First-principles data

Formula & Symmetry & Method & Energy of formation [eV/atom] \\
\hline
ZrNb$_5$C$_6$ & No. 12 & DFT-r2SCAN & -0.7 \\